DFT results

Task: estimate the rigid-ion Morse (force field) result for Ba6SiGeO10 (I-42m, no. 121).
Answer: G_VRH 35.46 GPa, VRH Young's modulus 89.19 GPa, maximum phonon frequency at Γ (simulation cell) 892.1 cm⁻¹, Ba3SiO5–Ba3GeO5 mixing energy (I4/mcm endmembers as reference) 2.149 meV/atom, Poisson's ratio (Voigt–Reuss–Hill average) 0.258 and aggregate compressional wave velocity V_P 4.336 km/s

Task: estimate the PET-OMat-S (machine-learned potential) result for TaRuN (P4/nmm, no. 129).
Answer: G_VRH 161.3 GPa, VRH Young's modulus 407.1 GPa, elastic constant C11 493.2 GPa, elastic constant C12 244.9 GPa, elastic constant C13 158.6 GPa and elastic constant C33 465.9 GPa